RbAg2PS2Se2 [C2], Hg substituting for Ag, 1 in 8
functional: DFT-HSE06
remark: doubtful: it includes the strain energy of another functional's geometry
substitution energy: 1.11 eV

Ti5Ge2Bi [Fmmm], As substituting for Ge, 1 in 8
functional: MACE-MPA-0 (machine-learned potential)
substitution energy: -0.58 eV

ordered CdSe$_{0.75}$Te$_{0.25}$ [No. 7], point defect S$_\text{Se}$ (site 1 of 3), site fraction 1/12
functional: DFT-PBEsol
substitution energy: -0.09 eV

L12 Pt$_{3}$In, point defect Ta$_\text{In}$, site fraction 1/8
functional: rMS-RPBEl
substitution energy: -2.46 eV